Relaxed structures from a DFT study of Ga on P's site at the In core of the 30° Shockley partial in InP (F-43m)

They can include metastable forms and reference structures, such as a clean host or a free molecule. Learned potentials proposed many of the starting structures, and made any amorphous part.

The defect in the dipole's cell (GaIn288P287, charge +1, net moment 1 μB), relaxed in r2SCAN:
576
Lattice="22.3452 -20.4671 0.9988 21.172 20.4671 -0.9253 0 0 16.707" pbc="T T T"
P 13.006 9.777 -0.402
In 15.432 10.63 -0.287
In 29.905 10.647 -0.334
P 15.457 13.194 -0.285
P 17.899 6.385 -0.223
P 25.144 6.374 -0.175
In 20.315 7.228 -0.182
In 27.544 7.23 -0.227
P 20.284 9.783 -0.212
P 27.511 9.781 -0.247
In 22.696 10.629 -0.201
P 22.695 13.185 -0.178
In 25.101 14.034 -0.205
In 17.876 14.057 -0.206
P 22.813 2.967 -0.086
In 17.974 3.834 -0.145
In 25.213 3.821 -0.099
P 17.936 16.622 -0.145
P 25.125 16.589 -0.133
In 20.366 17.477 -0.097
In 15.865 0.442 0.04
In 30.117 0.47 0.034
P 13.526 -0.478 0.139
P 20.544 -0.431 0.053
P 27.757 -0.45 0.079
In 22.947 0.415 0.051
In 20.704 -2.983 0.177
In 13.548 -3.032 0.289
In 27.985 -3.002 0.265
P 30.522 -7.241 0.399
P 32.964 -3.757 0.395
In 11.174 -6.561 0.479
In 32.943 -6.347 0.488
P 11.225 -4.048 0.488
P 8.735 -7.281 0.617
In 6.343 -3.011 0.728
In 35.417 -2.943 0.772
P 6.391 -0.448 0.863
P 42.888 -0.426 1.038
In 40.472 0.429 1.046
In 4.057 0.466 0.973
P 35.627 -0.381 1.154
P 4.409 3 1.229
In 6.861 3.829 1.296
P 6.921 6.385 1.416
In 35.948 3.941 1.499
P 9.975 -0.637 1.624
P 35.969 6.478 1.553
In 9.36 7.197 1.617
P 11.896 2.918 1.716
P 31.126 9.857 1.749
In 11.794 10.659 1.665
P 33.54 3.159 1.762
In 14.306 3.822 1.848
P 14.247 6.378 1.767
In 31.131 7.321 1.751
P 16.653 9.785 1.811
In 26.31 10.628 1.85
In 28.801 3.85 1.947
P 21.529 6.376 1.915
P 28.757 6.402 1.863
In 16.67 7.227 1.852
In 23.938 7.224 1.915
P 23.904 9.779 1.886
In 19.07 10.64 1.869
P 19.083 13.201 1.886
P 26.302 13.182 1.87
In 21.499 14.049 1.914
P 19.192 2.974 1.966
P 26.419 2.97 2.002
In 21.602 3.822 1.994
P 21.553 16.609 1.987
In 23.967 17.471 1.976
P 31.294 -0.451 2.14
In 12.245 0.408 2.141
In 26.552 0.418 2.15
In 21.932 -16.62 2.218
P 16.957 -0.424 2.191
P 24.165 -0.445 2.151
In 19.36 0.426 2.151
In 33.544 0.664 2.156
P 19.52 -17.484 2.253
P 22.002 -14.061 2.318
In 24.42 -13.213 2.33
In 21.993 -6.391 2.342
P 21.926 -3.837 2.272
In 17.104 -2.976 2.3
In 24.338 -2.997 2.29
In 17.21 -13.173 2.381
P 24.443 -10.653 2.367
P 17.201 -10.623 2.417
In 19.612 -9.784 2.368
In 26.864 -9.813 2.417
P 26.854 -7.251 2.391
P 19.581 -7.231 2.355
In 14.751 -6.395 2.443
P 14.709 -3.84 2.405
P 29.232 -3.845 2.381
In 31.657 -2.99 2.434
In 29.277 -6.41 2.469
In 9.958 -3.101 2.47
P 31.726 -10.694 2.564
In 12.373 -9.803 2.564
P 12.354 -7.256 2.605
P 34.16 -7.231 2.602
In 7.531 -6.44 2.716
In 36.595 -6.407 2.792
P 7.556 -3.888 2.768
In 7.824 0.428 2.792
P 36.65 -3.84 2.854
In 39.097 -3.01 2.965
P 2.947 -0.435 3.068
In 0.55 0.436 3.099
P 39.353 -0.455 3.165
In 36.99 0.424 3.206
P 8.137 2.926 3.367
P 37.111 2.986 3.538
In 10.594 3.72 3.742
P 10.585 6.304 3.727
In 34.774 7.294 3.662
P 32.349 6.521 3.827
In 13.002 7.206 3.836
P 13.005 9.78 3.773
In 32.351 4.001 3.864
P 27.522 9.796 3.935
In 15.43 10.632 3.888
In 29.923 10.661 3.857
P 15.454 13.197 3.894
P 15.531 2.968 3.974
P 30.021 2.983 4.024
In 17.957 3.815 4.036
P 17.891 6.37 3.951
P 25.153 6.38 4.007
In 20.307 7.226 3.993
In 27.553 7.243 3.958
P 20.283 9.784 3.96
In 22.696 10.636 3.973
P 22.708 13.196 3.994
In 17.878 14.042 3.981
In 25.117 14.053 3.969
P 25.181 16.615 4.038
P 22.823 2.971 4.095
In 25.222 3.825 4.088
P 17.939 16.602 4.06
In 20.362 17.463 4.089
P 20.595 -0.434 4.231
In 15.665 0.424 4.24
In 22.99 0.421 4.24
In 30.105 0.422 4.235
P 23.124 -17.476 4.303
In 25.547 -16.616 4.319
P 27.741 -0.459 4.261
In 18.338 -16.611 4.356
P 25.625 -14.059 4.422
In 20.803 -13.2 4.413
P 23.207 -7.241 4.437
In 18.378 -6.388 4.447
P 18.319 -3.835 4.382
P 25.567 -3.848 4.395
In 20.721 -2.986 4.356
In 27.986 -3.009 4.449
P 13.224 -0.435 4.366
P 18.392 -14.052 4.454
In 28.051 -13.216 4.495
P 28.087 -10.653 4.516
P 20.813 -10.642 4.454
In 16.002 -9.787 4.518
In 23.228 -9.799 4.452
P 15.974 -7.238 4.514
In 25.627 -6.406 4.469
In 13.474 -2.984 4.472
P 13.599 -10.637 4.62
In 30.516 -9.811 4.632
P 30.527 -7.236 4.576
P 32.98 -3.759 4.568
In 11.109 -6.352 4.667
In 32.95 -6.349 4.668
P 11.054 -3.762 4.682
P 8.73 -7.255 4.801
In 6.426 -3.001 4.894
In 35.447 -3.006 4.954
P 6.729 -0.441 4.98
In 4.283 0.426 5.103
P 42.878 -0.443 5.245
P 35.804 -0.467 5.302
In 40.497 0.438 5.295
In 33.564 0.66 5.332
P 4.444 2.979 5.389
In 6.883 3.812 5.45
P 6.932 6.374 5.577
In 35.981 3.919 5.652
P 35.979 6.46 5.729
In 9.364 7.197 5.785
In 11.795 10.66 5.842
P 11.842 2.883 5.922
P 33.582 3.119 5.902
P 14.232 6.352 5.945
P 31.133 9.822 5.932
In 14.275 3.789 6.035
P 28.764 6.39 6.042
In 16.659 7.208 6.024
In 31.152 7.276 5.953
P 16.651 9.766 5.98
In 19.068 10.626 6.046
In 26.302 10.627 6.026
P 19.193 2.975 6.14
In 28.824 3.837 6.111
P 21.525 6.379 6.09
In 23.933 7.227 6.088
P 23.896 9.781 6.062
P 19.089 13.186 6.065
P 26.291 13.18 6.053
In 21.503 14.044 6.088
In 23.976 17.475 6.137
P 26.436 2.965 6.183
In 21.602 3.825 6.167
P 21.565 16.602 6.161
P 16.972 -0.435 6.288
P 24.194 -0.439 6.349
P 31.464 -0.407 6.287
In 19.366 0.427 6.286
P 19.516 -17.474 6.437
In 21.928 -16.611 6.399
In 26.595 0.414 6.364
P 22.001 -14.054 6.496
In 24.417 -13.199 6.508
P 24.445 -10.641 6.543
In 19.614 -9.785 6.548
P 19.582 -7.23 6.539
In 21.995 -6.39 6.522
P 14.708 -3.853 6.531
P 21.93 -3.834 6.457
In 17.101 -2.986 6.456
In 24.342 -2.994 6.469
In 17.215 -13.176 6.558
P 17.203 -10.625 6.601
In 26.868 -9.803 6.597
P 26.865 -7.24 6.567
In 14.755 -6.406 6.6
In 29.289 -6.394 6.647
P 29.263 -3.826 6.555
In 31.693 -2.958 6.614
In 12.103 0.401 6.561
P 31.728 -10.694 6.738
In 12.369 -9.812 6.7
P 12.355 -7.268 6.694
P 34.16 -7.23 6.784
In 7.519 -6.446 6.906
In 9.921 -3.099 6.91
In 36.597 -6.414 6.982
P 7.521 -3.901 6.989
P 36.65 -3.85 7.057
In 39.088 -2.994 7.154
P 3.012 -0.431 7.161
In 0.623 0.439 7.226
In 7.673 0.442 7.218
P 39.294 -0.431 7.37
In 36.91 0.484 7.444
P 8.088 2.959 7.568
P 9.928 -0.627 7.734
P 37.105 3.025 7.734
In 34.767 7.299 7.833
In 10.558 3.735 7.937
P 10.573 6.312 7.905
P 13.005 9.772 7.946
P 32.382 6.404 8.006
In 12.996 7.202 8.011
In 29.905 10.643 8.021
P 15.558 2.973 8.147
In 32.409 3.839 8.072
P 17.894 6.386 8.13
In 27.543 7.227 8.129
P 20.279 9.785 8.143
P 27.509 9.779 8.107
In 15.435 10.609 8.059
P 15.468 13.166 8.061
In 25.096 14.037 8.15
P 30.031 2.985 8.207
In 17.97 3.836 8.208
P 25.142 6.375 8.179
In 20.311 7.23 8.171
In 22.691 10.632 8.153
P 22.69 13.188 8.178
In 17.883 14.041 8.153
P 17.951 16.601 8.232
P 25.121 16.592 8.224
P 22.815 2.968 8.268
In 25.217 3.822 8.257
In 20.377 17.468 8.264
P 20.548 -0.43 8.409
P 27.885 -0.435 8.436
In 15.86 0.442 8.393
In 22.953 0.415 8.409
In 30.301 0.452 8.416
P 23.144 -17.473 8.468
In 18.343 -16.605 8.547
In 25.565 -16.615 8.477
In 20.704 -2.982 8.531
P 13.522 -0.48 8.492
P 25.633 -14.058 8.586
P 18.397 -14.047 8.635
In 20.807 -13.197 8.594
P 20.819 -10.64 8.631
In 23.234 -9.795 8.631
P 23.216 -7.237 8.612
In 18.363 -6.383 8.624
In 25.635 -6.396 8.643
P 18.297 -3.828 8.56
P 25.582 -3.836 8.567
In 13.545 -3.033 8.643
In 28.001 -2.992 8.616
In 28.062 -13.227 8.662
P 28.091 -10.661 8.69
In 15.986 -9.784 8.695
P 15.954 -7.23 8.693
P 13.572 -10.617 8.793
In 30.517 -9.815 8.809
P 30.529 -7.238 8.753
In 11.17 -6.562 8.833
In 32.949 -6.337 8.85
P 11.222 -4.048 8.841
P 32.984 -3.748 8.756
P 8.733 -7.284 8.971
In 6.338 -3.007 9.084
In 35.456 -2.963 9.154
P 6.387 -0.445 9.217
In 4.051 0.465 9.328
P 42.978 -0.441 9.394
In 40.593 0.434 9.426
P 35.746 -0.426 9.493
P 4.404 2.999 9.581
In 6.856 3.824 9.648
P 6.917 6.379 9.769
In 35.963 3.928 9.863
P 35.977 6.47 9.899
P 9.971 -0.637 9.978
In 9.356 7.188 9.969
In 11.789 10.643 10.016
P 11.892 2.917 10.068
P 14.244 6.376 10.12
In 31.152 7.283 10.076
P 31.133 9.827 10.089
P 33.604 3.032 10.175
In 14.303 3.821 10.201
P 28.766 6.391 10.208
In 16.668 7.225 10.207
P 16.649 9.782 10.169
P 23.899 9.781 10.239
In 19.066 10.636 10.228
In 26.306 10.63 10.201
P 26.299 13.184 10.223
P 19.188 2.975 10.318
P 26.432 2.964 10.347
In 21.598 3.824 10.343
In 28.819 3.837 10.291
P 21.524 6.378 10.268
In 23.933 7.226 10.266
P 19.08 13.195 10.251
In 21.495 14.047 10.274
In 23.964 17.469 10.337
P 21.552 16.606 10.355
P 16.953 -0.425 10.543
P 24.199 -0.44 10.493
In 12.241 0.408 10.494
In 19.355 0.427 10.501
In 26.6 0.412 10.479
P 19.542 -17.474 10.61
In 21.948 -16.614 10.57
P 21.933 -3.832 10.623
In 24.346 -2.993 10.639
P 31.483 -0.426 10.56
P 22.011 -14.056 10.671
In 17.215 -13.173 10.735
In 24.426 -13.21 10.682
P 24.445 -10.65 10.719
In 19.615 -9.782 10.72
P 19.585 -7.228 10.707
P 26.854 -7.25 10.742
In 21.997 -6.387 10.693
P 29.236 -3.843 10.727
In 17.102 -2.977 10.652
P 17.204 -10.622 10.769
In 26.865 -9.811 10.768
In 14.75 -6.398 10.794
In 29.277 -6.409 10.82
P 14.708 -3.843 10.757
In 9.956 -3.1 10.823
In 31.662 -2.989 10.803
P 31.72 -10.706 10.917
In 12.372 -9.808 10.913
In 33.834 0.559 10.901
P 12.353 -7.261 10.956
P 34.153 -7.254 10.956
In 36.597 -6.452 11.138
In 7.527 -6.436 11.067
P 7.554 -3.886 11.121
In 7.818 0.427 11.148
P 36.645 -3.915 11.217
In 39.069 -3.025 11.325
P 2.958 -0.438 11.435
P 39.465 -0.481 11.501
In 0.564 0.433 11.482
In 37.15 0.471 11.535
P 8.134 2.925 11.722
P 37.172 3.039 11.888
In 34.776 7.292 12.004
In 10.592 3.717 12.096
P 10.583 6.299 12.082
P 13.002 9.773 12.128
In 32.36 3.987 12.189
P 32.353 6.512 12.17
In 13 7.202 12.19
In 29.924 10.657 12.189
P 15.529 2.968 12.327
P 17.888 6.373 12.308
In 20.305 7.225 12.349
In 27.554 7.241 12.296
P 20.282 9.783 12.318
P 27.523 9.794 12.28
In 15.427 10.627 12.25
In 22.695 10.636 12.329
P 15.447 13.187 12.259
In 17.866 14.045 12.341
In 25.116 14.052 12.324
P 22.821 2.97 12.44
P 30.026 2.984 12.377
In 17.955 3.817 12.39
In 25.22 3.824 12.425
P 25.153 6.379 12.352
P 22.707 13.195 12.352
P 17.922 16.606 12.426
P 25.182 16.614 12.396
In 20.345 17.465 12.45
P 27.767 -0.456 12.605
P 20.596 -0.434 12.575
In 15.664 0.425 12.593
In 22.991 0.42 12.571
In 30.139 0.421 12.561
P 23.125 -17.477 12.663
In 18.378 -16.568 12.716
In 25.547 -16.621 12.676
P 18.32 -3.834 12.734
P 25.569 -3.844 12.746
In 20.723 -2.986 12.706
P 13.223 -0.435 12.719
P 25.62 -14.066 12.777
P 18.415 -14.017 12.811
In 20.823 -13.181 12.768
In 28.044 -13.23 12.849
P 20.821 -10.627 12.807
In 23.236 -9.79 12.805
P 23.21 -7.234 12.789
In 18.379 -6.387 12.799
In 25.629 -6.402 12.821
In 13.474 -2.984 12.824
In 27.989 -3.008 12.795
P 28.071 -10.671 12.87
In 16.002 -9.786 12.869
P 30.489 -7.278 12.929
P 15.974 -7.237 12.865
P 32.902 -3.859 12.919
P 13.599 -10.638 12.968
In 30.497 -9.842 12.986
In 11.11 -6.353 13.018
In 32.907 -6.413 13.021
P 11.055 -3.764 13.034
P 8.731 -7.258 13.145
In 35.333 -3.009 13.241
In 6.427 -3.001 13.25
Ga 35.595 -0.465 13.347
P 6.729 -0.442 13.34
In 4.282 0.423 13.471
P 42.865 -0.442 13.62
In 40.473 0.431 13.682
P 4.442 2.977 13.748
In 6.882 3.808 13.807
P 6.93 6.37 13.933
In 35.986 3.936 14.004
In 33.506 0.733 14.144
P 35.978 6.479 14.078
In 9.362 7.191 14.141
In 11.792 10.652 14.199
P 11.844 2.883 14.277
P 33.545 3.234 14.305
P 14.232 6.354 14.302
In 31.139 7.303 14.275
P 16.648 9.771 14.344
P 31.129 9.843 14.272
In 14.276 3.791 14.39
In 28.804 3.846 14.446
P 21.528 6.377 14.442
P 28.758 6.399 14.385
In 16.658 7.212 14.384
In 23.937 7.223 14.437
P 23.9 9.777 14.414
In 19.067 10.629 14.403
In 26.306 10.624 14.375
P 19.086 13.189 14.421
P 26.295 13.176 14.404
In 21.501 14.045 14.444
P 19.195 2.975 14.491
P 26.421 2.968 14.525
In 21.604 3.823 14.517
P 21.562 16.604 14.516
In 23.974 17.474 14.493
P 16.974 -0.434 14.639
In 19.369 0.426 14.634
P 24.169 -0.444 14.686
P 31.345 -0.418 14.708
In 26.559 0.416 14.677
P 19.522 -17.475 14.799
In 21.931 -16.613 14.761
P 21.928 -3.835 14.809
In 17.102 -2.984 14.809
In 24.34 -2.997 14.82
P 22.003 -14.054 14.852
In 17.216 -13.163 14.911
In 24.417 -13.202 14.864
P 24.442 -10.644 14.898
In 19.616 -9.78 14.902
P 19.582 -7.226 14.893
P 26.854 -7.246 14.923
In 21.995 -6.39 14.875
P 14.709 -3.851 14.883
P 29.241 -3.835 14.912
In 12.106 0.401 14.915
P 17.204 -10.614 14.955
In 12.372 -9.81 15.05
In 26.864 -9.808 14.951
P 12.357 -7.265 15.045
In 14.757 -6.403 14.952
In 29.277 -6.403 15
In 31.673 -2.973 14.957
P 31.724 -10.703 15.092
P 34.152 -7.244 15.136
In 7.523 -6.451 15.254
In 36.581 -6.391 15.334
P 7.525 -3.905 15.34
In 9.924 -3.1 15.263
P 36.599 -3.831 15.378
In 39.029 -2.973 15.495
P 2.995 -0.431 15.525
In 0.601 0.434 15.6
In 7.678 0.442 15.573
P 39.123 -0.398 15.697
In 36.682 0.562 15.658
P 8.091 2.96 15.924
P 9.932 -0.628 16.087
P 37.097 3.058 16.099
In 34.768 7.312 16.185
In 10.561 3.737 16.293
P 10.576 6.314 16.261
In 32.327 3.982 16.403
P 32.349 6.514 16.364
In 12.998 7.206 16.368
P 15.561 2.974 16.501
P 29.991 3.012 16.556
P 23.143 -17.477 16.831
In 25.564 -16.617 16.836
In 18.339 -16.594 16.895
P 25.632 -14.06 16.944
In 20.805 -13.195 16.947
P 18.296 -3.826 16.913
P 25.567 -3.845 16.925
P 18.394 -14.038 16.987
In 28.06 -13.229 17.016
P 28.088 -10.663 17.045
P 20.817 -10.639 16.985
In 15.987 -9.777 17.049
In 23.231 -9.797 16.986
P 15.954 -7.224 17.048
P 23.21 -7.241 16.968
In 18.364 -6.381 16.978
In 25.627 -6.403 17
P 13.574 -10.605 17.148
In 30.515 -9.817 17.16
